First-principles data

Within ωB97M-V/SMD//B3LYP-D4, the third intermediate in the aqueous cleavage of the Si-O bond of Si(OH)3-OB(OH)2 (a cluster model of borosilicate glass) by HF with H3PO4 (3 further explicit waters, etchant at 1 mol/L, its parts already together, associative path; at this point: adduct) is found to have a Wiberg bond index of the Si–O bond to the leaving group of 0.29, a charge of the central Si in Knizia's intrinsic atomic orbital scheme of 1.95 e, an IAO charge on the leaving O of -0.71 e and a WBI(Si–F, new bond) of 0.56. Within HSE06-D3(BJ)//r2SCAN+rVV10 with a ωB97M-V cluster correction, the etch step (*C)3Si• + IF5(g) → (*C)3SiF + IF4(g) (the dangling bond taking F from IF5) on H-covered 4H-SiC(0001) with one adatom bound to each topmost Si (cell area 0.98 nm²) (remark: not checked against measurements; on the hexagonally stacked one of this polytype's two terraces) is found to have a binding energy of the reactant to the surface (negative if bound) of -0.17 eV, an E(separated products) − E(separated reactants) of -2.77 eV, a reaction energy before product desorption (relative to isolated reactants) of -3.17 eV and an E_des of the gaseous product of 0.39 eV. An O atom (bonded to 1 Ga and 3 Zn; 3.43 Å from the defect) at interstitial H (charge -1; as H on metal; nearest metals Zn at 1.6 Å, Ga at 2.9 Å, Zn at 3.0 Å, Zn at 3.2 Å and Ga at 3.4 Å) in a-GaZnO (Ga:Zn = 1:2) was studied in HSE06 on r2SCAN geometries (remark: such values missed their lab check; a learned potential made the glass; usually not the lowest form at this charge), where its C_Q(¹⁷O) equals 3.11 MHz. A Si atom (in H2Si2; bonded to H and Si, and to 4 Ta of the surface; one of 2 alike) of reacted Si2H6 (split into H2Si2 (on Ta) and 4 × H (on Ta)) on bare Ta(110) (coverage 0.81 per nm²) was studied in PBEsol ΔSCF on r2SCAN+rVV10 geometries (remark: not checked against measurements; other products may be lower), where its work-function-corrected Si 2p3/2 BE shift (adsorbate-free surface Φ added) relative to Si bonded to 3 H and Si in gas-phase Si₂H₆ equals -2.83 eV. gaseous CrCl4 (name: chromium tetrachloride) was studied in G0W0@ωB97X-D3(BJ)//ωB97X-D3(BJ) (remark: not checked against measurements), where its negative of the energy of occupied level 1 relative to vacuum, counted from the highest, degenerate levels grouped equals 10.9 eV, its negative of the energy of occupied level 2 relative to vacuum, counted from the highest, degenerate levels grouped equals 11.9 eV, its negative of the energy of occupied level 3 relative to vacuum, counted from the highest, degenerate levels grouped equals 13.2 eV, its negative of the energy of occupied level 4 relative to vacuum, counted from the highest, degenerate levels grouped equals 13.3 eV, its negative of the energy of occupied level 5 relative to vacuum, counted from the highest, degenerate levels grouped equals 13.8 eV and its negative of the energy of occupied level 6 relative to vacuum, counted from the highest, degenerate levels grouped equals 14.0 eV. the reaction Ru(C6H6)(chd)(g) + Al(C2H5)3(g) → RuAl(s) + 2 C6H6(g) + 3 C2H4(g) + 5/2 H2(g) (chd: 1,3-cyclohexadiene) was studied in r2SCAN+rVV10//rev-vdW-DF2 (remark: this method missed its lab check, putting depositions too far uphill), where its ΔE_rxn (electronic) equals 0.69 eV, its ΔrG at 200 °C, pi = 1 bar for every gas equals -3.37 eV, its ΔrG at 300 °C, pi = 1 bar for every gas equals -4.08 eV and its ΔrG at 400 °C, pi = 1 bar for every gas equals -4.78 eV. Within r2SCAN ΔSCF on r2SCAN+rVV10 geometries, a surface Si atom (bonded to Ge and Si, and to 2 O of the adsorbate; 2.9 Å below the adsorbate-free surface's top heavy atom) beside reacted O3 (split into 2 × O (on Si) and O (on Ge and Si)) on Si₀.₅Ge₀.₅(100)(2×1) surface with one chlorine atom bonded to each end of every dimer (θ = 0.82 nm⁻²) (remark: one random arrangement of the alloy; other products may be lower) is found to have a Si 2p3/2 core-level binding energy (CLBE, from the surface's pre-adsorption vacuum level, aligned to one measured peak) of 106.60 eV, a Si 2p3/2 BE shift from the substrate signal of 1.29 eV, an initial-state contribution to the Si 2p3/2 core-level shift relative to the substrate peak of 0.52 eV and a final-state contribution to the Si 2p3/2 core-level shift relative to the substrate peak of 0.77 eV. An In atom (bonded to 6 O at 2.06 to 2.48 Å) in amorphous In-Ga-Zn oxide (In:Ga:Zn = 4:1:1) (defect-free, quenched sample 6) was studied in r2SCAN with semicore states (remark: such values missed their lab check, which had only other elements; a learned potential made the glass; the sign means little, as η is near 1), where its ¹¹⁵In C_Q equals 212 MHz. Within one-shot HSE06 on r2SCAN+rVV10 orbitals and geometries, a freestanding (100)-oriented cubic Fm-3m HfO₂ thin film with a thickness of 6 cation layers (double-sided H₂O adsorption, 2 per side per 25 Å² cell) (remark: not checked against measurements; the film left that phase as it relaxed, and what it became depends on the search) is found to have a surface excess energy per unit area relative to the parent crystal and gaseous H₂O at 0 K, averaged over both sides of -0.503 J m⁻² and a ΔE vs. bulk m-phase (P21/c) and free H₂O at 0 K of 105.2 meV per cation. Within PBEsol ΔSCF on r2SCAN+rVV10 geometries, a surface Ru atom (bonded to 9 Ru, and to Cl and Al of the adsorbate; level with the adsorbate-free surface's top heavy atom; one of 2 alike) beside intact adsorbed AlMeCl2 on adsorbate-free Ru (0001) facet (θ = 0.99 nm⁻²) (remark: its lab check passed, but had no case like this; at best metastable, as a reacted form is lower) is found to have a binding energy of the Ru 3d5/2 photoemission line (zero at the Fermi level, calibrated using one measured line) of 279.81 eV and a Ru 3d5/2 BE shift from the substrate signal of -0.19 eV. Within harmonic transition-state theory on optB88-vdW//rev-vdW-DF2, CH₃C* → CH₃* + C* on Ir(100) (remark: the same calculation in rev-vdW-DF2 missed its lab check on barriers) is found to have a base-10 logarithm of the forward reaction rate constant in s⁻¹ at 200 °C of -2.5, a base-10 logarithm of the forward reaction rate constant in s⁻¹ at 300 °C of 0.2, a base-10 logarithm of the forward reaction rate constant in s⁻¹ at 400 °C of 2.0 and a log10 of the reverse rate coefficient in s⁻¹ per surface site at 300 °C, for unit coverages of the reacting species of 3.9. Within HISS, an As dangling bond (backed by one As, one Ga and one In) with added SH near the interface of Al₂O₃ on As-terminated In₀.₅Ga₀.₅As(001) (0.9 Å into the In₀.₅Ga₀.₅As from its upper (001) interface with Al₂O₃, arsenic-terminated (interface 1)) (remark: one site in one model; shallow levels aren't counted; a lower structure may be missing; the passivant also bonds to other atoms) is found to have a charge state with the lowest formation energy at every Fermi level in the In₀.₅Ga₀.₅As gap of 0.00 e. The band of the C-C stretch of CH3 bonded to C (mixed with the rock of CH3 bonded to C; the higher in wavenumber of 2 such; 2 modes per cell) at the reacting site after the step O-H* + O-Hf(NEtMe)3* → (O)2Hf(NEtMe)2* + HNEtMe (earlier: Hf(NEtMe)4 binds at O-H and loses NEtMe as HNEtMe) on a-SiO₂ with 4.1 surface OH sites per nm² (1.5 nm² surface cell) was studied in PBEsol (remark: not checked against measurements; one small patch, and a learned potential made the glass; the product may have lower forms), where its absolute IR intensity A per cell (E-field perpendicular to the surface) equals 3.9 km/mol. Within r2SCAN, a niobium-on-calcium substitution (NbCa) in CaF₂ (calcium fluoride) [Fm-3m, No. 225] is found to have a nearest-neighbour Nb–F distance, charge state 0 of 2.32 angstrom, an off-centre displacement of the Nb atom at charge 0 of 0.00 angstrom, a nearest-neighbour Nb–F distance, charge state -1 of 2.42 angstrom and an off-centre displacement of the Nb atom at charge -1 of 0.09 angstrom. an extra Ag atom in amorphous SiO2 of ordinary density, built by bond switching (charge +2, Fermi level at mid-gap, mean over cells' lowest sites) was studied in r2SCAN+rVV10 on r2SCAN geometries (remark: not checked against measurements; the glass is a bond-switching model), where its E_sol vs. bulk Ag equals 5.59 eV and its solution energy (atomic Ag reference) equals 2.42 eV. Within r2SCAN+rVV10, one Ne atom in glassy SnO₂ (at one cell's bottleneck, in a ring of 6 Sn and 6 O atoms, centred 1.53 Å from the nearest atom of the undisturbed glass, closest contact Ne to O 2.14 Å) (remark: a learned potential made the glass; bonds of the glass change) is found to have a jump distance of 4.1 angstrom, a maximum net host-atom displacement Δr_max for the jump of 0.4 angstrom, an Em of that single hop from its higher-energy site (coarser settings) of 1.22 eV and a saddle-point energy of that single hop relative to its lower-energy endpoint (lower-precision settings) of 1.88 eV. Within r2SCAN, an In atom (bonded to 5 O; 3.86 Å from the defect) at interstitial H (charge -1; as H on metal; nearest metals Zn at 1.7 Å, In at 1.9 Å, Zn at 2.5 Å, Ga at 2.9 Å and In at 3.2 Å) in amorphous oxide with a metal composition of In:Ga:Zn = 5:1:3 (remark: such values missed their lab check, which had only other elements; a learned potential made the glass; usually not the lowest form at this charge) is found to have a ¹¹⁵In C_Q of -274 MHz and an electric-field-gradient (EFG) asymmetry η of 0.40. Within LDA, ZrO₂ in the tetragonal P42/nmc structure with Nd replacing 6.25% of the cations, charge-balanced by vacancies on 1.56% of the O sites (film constrained in plane to the (001) net of the polar phase, biaxially strained by -2%, own lowest-energy orientation, alloy modeled by one Zr₃₀Nd₂O₆₃ SQS) (remark: not checked against measurements) is found to have a shortest edge length of the pseudo-cubic unit cell of 4.938 angstrom, a middle pseudocubic lattice parameter of 5.110 angstrom and a longest pseudocubic lattice constant of 5.129 angstrom. Within r2SCAN+rVV10, pyridine adsorbed on TiN(111), with a full layer of F in the places of the next N (associative (non-dissociative) adsorption at 1.08 nm⁻²) (remark: not checked against measurements; an idealized termination) is found to have an electronic adsorption energy ΔE_ads, exothermic negative of -0.46 eV. Within r2SCAN with semicore states, a Ga atom (bonded to 5 O at 1.89 to 2.08 Å) in amorphous oxide with a metal composition of In:Ga:Zn = 3:1:1 (melt-quench model no. 7, without defects) (remark: such values missed their lab check; a learned potential made the glass) is found to have a ⁷¹Ga NMR quadrupolar coupling parameter C_Q of 9.2 MHz. Within ωB97M-V/C-PCM//B3LYP-D4, aqueous Si-N scission with the HF/H₃O⁺ pair as the etchant (Si(OH)₃-NHBH₂ cluster for SiBN) (3 more waters included explicitly, 1 mol dm⁻³ etchant with its components already associated, proceeds associatively) (remark: this method missed its lab check) is found to have a complexation free energy at 25 °C (reactant complex minus separated reactants) of 19.5 kJ mol⁻¹. An O atom (bonded to 4 Zn; 3.32 Å from the defect) at interstitial H (charge -1; as a hydroxyl; nearest metals Zn at 2.5 Å, Ga at 2.5 Å, Zn at 2.6 Å, Ga at 2.7 Å and Zn at 2.8 Å) in amorphous oxide with a metal composition of In:Ga:Zn = 1:1:2 was studied in r2SCAN (remark: not checked against measurements; a learned potential made the glass; metals trap two of the electrons, and in HSE06 such forms are almost never as stable as charge +1; includes a lasting rearrangement of the glass; without the cell's charged background, about 0.2 eV higher per unit of positive charge; with the core hole its sign may differ), where its O 1s binding energy shift in the initial-state approximation, relative to the O mean in the pristine film equals -0.60 eV and its O 1s binding energy shift without final-state effects, relative to the same atom in the absence of the defect equals -0.02 eV. the reaction in water in which HF, acting with H₃PO₄, cleaves the Si–N bond of a Si(CH₃)₃-NHSiH₃ cluster used to model SiCN (3 additional explicit water molecules, 1 M preassociated etchant, direct pathway without adduct formation) was studied in ωB97M-V/C-PCM//B3LYP-D4 (remark: this method missed its lab check; the change with temperature is unreliable; a lower path may exist; ωB97M-V's Si-N barriers are far below those from measured etch rates), where its common logarithm of the transition-state theory (TST) rate per bond per second with 1 molar pre-associated etchant at 80 °C equals 3.6 and its common logarithm of the transition-state theory (TST) rate per bond per second with 1 molar pre-associated etchant at 160 °C equals 3.5. the gas-phase ligand exchange WH2Br3 + AlH3 → WH3Br2 + AlH2Br was studied in PBE0-D3(BJ)//ωB97X-D3(BJ) (remark: not checked against measurements; the saddle lies below the separated products; strong spin-orbit coupling is left out), where its enthalpic barrier at 298 K from infinitely separated reactants along the doublet reaction path equals -113.3 kJ mol⁻¹. N diffusion along the Σ5 (001) twist grain boundary in bcc Mo was studied in RPBE (remark: the same calculation in r2SCAN missed its lab check), where its segregation energy relative to the most stable site in bulk Mo (negative = favourable) equals -2.43 eV. A Mo atom (in ClMoO2; bonded to 2 O and Cl, and to 2 O of the surface) of reacted MoO2Cl2 (split into ClMoO2 (on Ga and O) and Cl (on Ga)) on bare β-Ga₂O₃ (010) surface (θ = 0.73 nm⁻²) was studied in HSE06 ΔSCF on r2SCAN+rVV10 geometries (remark: its lab check passed, but had no case like this; the surface is metastable, as it has a lower form; its calibration, in a metal, may not carry over; other products may be lower; less sure, as electrons probably drifted into a level that the hole pulls down; functionals disagree widely; less sure for a transition metal in a compound), where its Mo 3d5/2 core-level binding energy (CLBE, from the surface's pre-adsorption vacuum level, aligned to one measured peak) equals 239.25 eV. Within DD-PBE0 on HSE06 geometries, the carbon–carbon complex (CO–CO) in monoclinic zirconium dioxide (charge +1, spin 1/2, on the O site with 3 Zr at a mean 2.09 Å and the O site with 3 Zr at a mean 2.09 Å, about C1 symmetry, nucleus: Zr with 5 O at 2.09 to 2.20 Å and 2 C at 2.24 to 2.33 Å, 2.33 Å from the atom with the most spin) (remark: hardly checked against measurements for such a metal; much of the isotropic part may be the PAW potential's error; the isotropic part is numerically unsure by about 3 MHz; the orbital term is left out, and may be large; the isotropic part lacks core polarization) is found to have an a_iso(⁹¹Zr) of 32.7 MHz. the gas-phase protolysis Rh(NH2)F5 + NH3 → Rh(NH2)2F4 + HF was studied in ωB97X-D3(BJ) (remark: spin-contaminated), where its ΔS‡ at 298 K and 1 bar, quartet path, relative to separated reactants equals -122.6 J/(mol K) and its zero-point energy contribution to the activation enthalpy on the quartet path relative to isolated reactants equals -3.5 kJ mol⁻¹. Within PBEsol on r2SCAN geometries, one impact of a neutral 25 eV Cl atom on Br-terminated Si(100)-(2×1) (one Br per dimer atom) (impinging along the normal, aimed 0.1 Å from the highest Si, with the line 0.77 Å from an Br atom 2.1 Å over the top and 0.10 Å from an Si atom in the top level, surface at 0 K) (remark: not checked against measurements; one trajectory, not a mean) is found to have a permanent energy change of the relaxed substrate and any sputtered or scattered species at rest, referenced to the unbombarded substrate and free projectile of 3.22 eV. Within LAK on r2SCAN geometries, an O atom (bonded to 4 In; 3.43 Å from the defect) at interstitial H (charge +1; as a hydroxyl; nearest metals Zn at 2.4 Å, Ga at 2.4 Å, In at 2.6 Å, In at 2.6 Å and In at 2.7 Å) in amorphous In-Ga-Zn oxide (In:Ga:Zn = 1:2:1) (remark: such values missed their lab check; a learned potential made the glass) is found to have a C_Q(¹⁷O) of -2.11 MHz. The antimony interstitial (Sbᵢ) in zinc-blende gallium(III) arsenide (lowest-energy structure on the migration pathway) was studied in r2SCAN (remark: a rival form or path lies close; this method missed its lab check), where its trace of the relaxation volume tensor for q = +1, EF at the VBM equals 40.8 Å³ and its Ω_rel for q = +1 with EF at the conduction-band minimum equals 58.6 Å³. Within RPBE//r2SCAN+rVV10, the reaction H2O(g) → O(surface) + H2(g) on Ge(100)-(2×1), with one H on each dimer atom, after adsorbing 3.1 O per nm² (1.28 nm² cell) (remark: r2SCAN+rVV10 missed its lab check on metals; a rebuilt layer, which a real surface needn't reach) is found to have an average reaction energy from zero to this coverage of 0.01 eV.